With mBEEF, we obtain for the (100) surface of Rh2Pt in I4/mmm (5.4 Å film) (remark: doubtful) a DOS within ~0.2 eV of E_F of 1.853 states/eV per atom.
Calculations on a neutral Fe-on-Cr antisite in WCrFeAl in F-43m (32-atom cell) with OFR2 (remark: doubtful) yield a DOS within ~0.4 eV of E_F of 0.756 states/eV per atom, a near-E_F spin polarization of -57.92 %, a total spin magnetic moment of the cell of 5.987 μB and a largest single-site spin moment (m_max) of 0.823 μB.
With BEEF-vdW, we obtain for Ir3Rh in P4/mmm a DOS within ~0.4 eV of E_F of 1.063 states/eV per atom.
Calculations on Sb substituting for Te in Ag2HgGeS2Te2 in Fmm2 (1 in 8) with WC yield a DOS within ~0.4 eV of E_F of 0.158 states/eV per atom.
With LDA, we obtain for V3NbTe8 in R-3m a DOS within ~0.4 eV of E_F of 0.796 states/eV per atom, a near-E_F spin polarization of 23.69 % and a largest single-site spin moment (m_max) of 0.956 μB.
Calculations on a (11-20)-oriented Mo2ZrSiC4 surface in P3m1 (3.4 Å thick) with PBEsol yield a DOS within ~0.2 eV of E_F of 0.622 states/eV per atom.
With HSE12s+SOC, we obtain for the (100) surface of KTlSe2 in I4/mcm (12.0 Å film) a calculated band-gap energy of 2.17 eV.
With LDA, we obtain for Al8Ag in I4/mmm a DOS within ~0.2 eV of E_F of 0.335 states/eV per atom.